Calculated properties

monoclinic NO2 (P2_1/c, no. 14) by PBEsol+D3 → lowest zone-center optical phonon frequency (negative if imaginary) 45.73 cm-1
orthorhombic SnZr5 (Cmmm, no. 65) by HSE → lowest zone-center optical phonon frequency (negative if imaginary) 105.7 cm-1
orthorhombic ZnMg2HgSeTe3 (Amm2, no. 38) by PET-MAD-S 1.6 (machine-learned potential) → lowest zone-center optical phonon frequency (negative if imaginary) 24.86 cm-1
tetragonal AlInMgTe4 (I-4, no. 82) by r²SCAN → lowest zone-center optical phonon frequency (negative if imaginary) 54.13 cm-1
ZrAl3-type InPd3, +1% strain applied along the [001] axis by r²SCAN → lowest zone-center optical phonon frequency (negative if imaginary) 98.01 cm-1
monoclinic AlCuSe2 (Pm, no. 6), at 0.5 gigapascals by r2SCAN+D3(BJ) → lowest zone-center optical phonon frequency (negative if imaginary) 53.55 cm-1
tetragonal ZnHgCd2Se4 (P-4m2, no. 115) by PET-MAD-S 1.6 (machine-learned potential) → lowest zone-center optical phonon frequency (negative if imaginary) 22.35 cm-1, average lattice thermal conductivity at 300 K 1.143 W m-1 K-1, lattice thermal conductivity perpendicular to the c axis at 300 K 1.312 W m-1 K-1, κ_L,c(300 K) 0.806 W m-1 K-1, mean phonon thermal conductivity κ_ph at 300 K, excluding phonon-isotope scattering 1.158 W m-1 K-1
tetragonal TlNb2 (I4/mmm, no. 139) by GGA-PBEsol → lowest zone-center optical phonon frequency (negative if imaginary) 128.9 cm-1
orthorhombic PdRb2OSe (Imm2, no. 44), sheared by +1.8% between the [010] and [001] axes by GGA-PBEsol → lowest zone-center optical phonon frequency (negative if imaginary) 49.70 cm-1
monoclinic TaHf2ZrN4 (P2/m, no. 10) by GGA-PBEsol → lowest zone-center optical phonon frequency (negative if imaginary) 105.5 cm-1
FePt2Ni (P4/mmm) by optPBE-vdW → lowest zone-center optical phonon frequency (negative if imaginary) 92.76 cm-1
kyawthuite (SbBiO4) by r²SCAN → lowest zone-center optical phonon frequency (negative if imaginary) 76.93 cm-1
hexagonal TiN (P-6m2, no. 187) by HSE → lowest zone-center optical phonon frequency (negative if imaginary) 474.3 cm-1
Al2N (R-3m) by HSE06+D3(BJ) → lowest zone-center optical phonon frequency (negative if imaginary) 106.8 cm-1
monoclinic PdTeSe4 (C2/m, no. 12) by r2SCAN+rVV10 → lowest zone-center optical phonon frequency (negative if imaginary) 63.02 cm-1
trigonal Bi2SnPbK2 (P3m1, no. 156) by PET-MAD-S 1.6 (machine-learned potential) → lowest zone-center optical phonon frequency (negative if imaginary) 29.57 cm-1
monoclinic Cu2Ba2STeSe (Cm, no. 8) by PET-MAD-S 1.6 (machine-learned potential) → lowest zone-center optical phonon frequency (negative if imaginary) 50.37 cm-1
tetragonal ZnRhV (P4/nmm, no. 129), (001) in-plane biaxial strain of -3%, no out-of-plane cell relaxation by r²SCAN → lowest zone-center optical phonon frequency (negative if imaginary) 104.3 cm-1
rhombohedral MoTi2WC4 (R3m, no. 160) by MACE-MPA-0 (machine-learned potential) → lowest zone-center optical phonon frequency (negative if imaginary) -25.33 cm-1
orthorhombic ordered Ge0.5Si2.5C (Pmm2, no. 25) by PET-MAD-S 1.6 (machine-learned potential) → lowest zone-center optical phonon frequency (negative if imaginary) 110.2 cm-1
orthorhombic LiMgTe2 (Amm2, no. 38) by PET-MAD-S 1.6 (machine-learned potential) → lowest zone-center optical phonon frequency (negative if imaginary) 51.76 cm-1
monoclinic Cu2SiS3 (Cc, no. 9), sheared by +5.4% between the [010] and [100] axes by MACE-MPA-0 (machine-learned potential) → lowest zone-center optical phonon frequency (negative if imaginary) 57.97 cm-1
tetragonal AuIr2Ca3 (P4/mmm, no. 123) by MACE-MPA-0 (machine-learned potential) → lowest zone-center optical phonon frequency (negative if imaginary) 50.74 cm-1
hexagonal Zn3STe2 (P6_3mc, no. 186) by PET-OMAD-S (machine-learned potential) → lowest zone-center optical phonon frequency (negative if imaginary) 26.98 cm-1, average lattice thermal conductivity at 300 K 6.447 W m-1 K-1, lattice thermal conductivity perpendicular to the c axis at 300 K 6.665 W m-1 K-1, κ_L,c(300 K) 6.011 W m-1 K-1, mean phonon thermal conductivity κ_ph at 300 K, excluding phonon-isotope scattering 6.658 W m-1 K-1